DFT results

Calculations on rhombohedral Cs4UNp3Se8 (R-3m, rhombohedral) with r2SCAN+rVV10 yield a states at the Fermi level of 0.042 per eV per atom. With r²SCAN, we obtain for monoclinic Ca3PdAl3 (C2/m, monoclinic) a states at the Fermi level of 0.54 per eV per atom. Calculations on rhombohedral SrCa2Mg2Ga2 (R-3m, rhombohedral) with r²SCAN yield a states at the Fermi level of 0.32 per eV per atom. With r2SCAN+rVV10, we obtain for Sr2CaGeN (P4/mmm) a states at the Fermi level of 0.60 per eV per atom. Calculations on orthorhombic Cr2Ru5Ir (Amm2, orthorhombic) with r²SCAN yield a states at the Fermi level of 0.57 per eV per atom. With r²SCAN, we obtain for tetragonal Y4AuZn3 (P4/mmm, tetragonal) a states at the Fermi level of 0.78 per eV per atom. Calculations on Ca3Ag4Bi4 (Immm) with r2SCAN+rVV10 yield a states at the Fermi level of 0.22 per eV per atom. Calculations on cubic Rh2CuSb (Fm-3m, cubic) with r²SCAN yield a states at the Fermi level of 0.67 per eV per atom. With r²SCAN, we obtain for tetragonal BaAu2ZnGa (I-4m2, tetragonal) a states at the Fermi level of 0.43 per eV per atom. With r²SCAN, we obtain for tetragonal Pt12Ga3Sn (P4/mmm, tetragonal) a states at the Fermi level of 0.55 per eV per atom. With r2SCAN+rVV10, we obtain for tetragonal Ba2Ag4GeBi3 (P-4m2, tetragonal) a states at the Fermi level of 0.37 per eV per atom. Calculations on tetragonal Y2Pt4Al3Ge (P-4m2, tetragonal) with r²SCAN yield a states at the Fermi level of 0.33 per eV per atom. Calculations on rhombohedral LiY3Tl4 (R-3m, rhombohedral) with r²SCAN yield a states at the Fermi level of 0.40 per eV per atom. With r²SCAN, we obtain for Ni5Rh2Cu (I4/mmm) a states at the Fermi level of 0.84 per eV per atom. With r²SCAN, we obtain for Hf4IrGa3 (Pmm2) a states at the Fermi level of 0.47 per eV per atom. Calculations on orthorhombic La3Ge3Si2 (Cmcm, orthorhombic) with r²SCAN yield a states at the Fermi level of 0.49 per eV per atom. Calculations on tetragonal Nd2MgCu2 (P4/mbm, tetragonal) with r²SCAN yield a states at the Fermi level of 0.88 per eV per atom. Calculations on monoclinic La6Ge2TeSe3 (C2/m, monoclinic) with r2SCAN+rVV10 yield a states at the Fermi level of 0.35 per eV per atom. With r²SCAN, we obtain for orthorhombic LaMn2C3 (Cmcm, orthorhombic) a states at the Fermi level of 0.25 per eV per atom. With r²SCAN, we obtain for tetragonal CaMnRh (P4/nmm, tetragonal) a states at the Fermi level of 0.36 per eV per atom. With r²SCAN, we obtain for tetragonal LiSrPdP2 (I-4m2, tetragonal) a states at the Fermi level of 0.23 per eV per atom. With r²SCAN, we obtain for SrScIn (P4/nmm) a states at the Fermi level of 0.13 per eV per atom. Calculations on monoclinic Y4GaI5 (C2/m, monoclinic) with r2SCAN+rVV10 yield a states at the Fermi level of 0.45 per eV per atom. Calculations on monoclinic Mg16Al12Sb (Cm, monoclinic) with r²SCAN yield a states at the Fermi level of 0.35 per eV per atom. With r²SCAN, we obtain for hexagonal Ba2NiCuP2 (P-6m2, hexagonal) a states at the Fermi level of 0.33 per eV per atom. Calculations on rhombohedral YNi4CuSn2 (R-3m, rhombohedral) with r²SCAN yield a states at the Fermi level of 0.51 per eV per atom. With r²SCAN, we obtain for orthorhombic BaCuIn4 (Pmma, orthorhombic) a states at the Fermi level of 0.33 per eV per atom. With r²SCAN, we obtain for cubic Y2IrAg (Fm-3m, cubic) a states at the Fermi level of 0.56 per eV per atom. With r²SCAN, we obtain for tetragonal Ti2FeRh (P4/mmm, tetragonal) a states at the Fermi level of 0.58 per eV per atom. With r²SCAN, we obtain for tetragonal AlAm3O5 (I4/mcm, tetragonal) a states at the Fermi level of 0.64 per eV per atom. With r2SCAN+rVV10, we obtain for monoclinic Sr3RhBi3 (C2/m, monoclinic) a states at the Fermi level of 0.50 per eV per atom. With r2SCAN+U, we obtain for tetragonal Sr4Fe3RuO12 (P4/mmm, tetragonal) a states at the Fermi level of 0.053 per eV per atom.